DFT results

Task: estimate the PBEsol on HSE06 geometries result for a nitrogen–nitrogen defect pair (N_O–N_O) in bixbyite indium(III) oxide [Ia-3] (charge +2, spin 1, about C2 symmetry, nucleus: In with 5 O at 2.13 to 2.17 Å and 1 N at 2.43 Å, 2.43 Å from the atom with the most spin, mean of 2 alike) (remark: the isotropic part lacks core polarization).
Answer: isotropic ¹¹⁵In hyperfine coupling a 176 MHz and axial ¹¹⁵In hyperfine coupling b (A∥ = a + 2b) 10.2 MHz

Task: estimate the HSE06 result for a vacancy–carbon defect pair (V_P–C_P) in zinc-blende indium(III) phosphide [F-43m] (charge +1, spin 1/2, about Cs symmetry, nucleus: In with 4 P at 2.55 to 2.60 Å, 8.4 Å from the atom with the most spin, mean of 2 alike) (remark: this charge is never the stable one; rough, as it's sensitive to the k-mesh; the isotropic part lacks core polarization).
Answer: isotropic ¹¹⁵In hyperfine coupling a 32.9 MHz and axial ¹¹⁵In hyperfine coupling b (A∥ = a + 2b) 1.65 MHz